Computed values

1. monoclinic CaY3Pt4Cd2 (C2): PBEsol mean atomic volume 21 Å³/atom
2. cubic AlVO4 (F-43m), +2% biaxial strain in the (001) plane, other dimensions held: PBEsol (remark: without LO-TO splitting) highest-frequency Γ mode without LO–TO splitting 961 cm^-1
3. Mg2RhAl3 (P63/mmc): WC calculated band gap E_g 0.0 eV
4. tetragonal GeSi5 (I-4m2), at 2 GPa: HSE06 calculated lowest direct band-gap energy E_dir 1.165 eV
5. hexagonal TiAgAl2 (P-6m2): PBEsol (remark: without LO-TO splitting) highest-frequency Γ mode without LO–TO splitting 331 cm^-1
6. tetragonal NiPdIn4 (P4/mmm): r2SCAN (remark: doubtful) average DOS within approximately ±0.4 eV of the Fermi level 0.364 states/eV per atom
7. NiAs-type RhBi: LDA+SOC average DOS within approximately ±0.2 eV of the Fermi level 0.641 states/eV per atom, mean Fermi velocity ⟨v_F⟩ 5.812 10⁵ m/s
8. CdPtSn2O6 (Cmmm): PBEsol average DOS within approximately ±0.2 eV of the Fermi level 0.075 states/eV per atom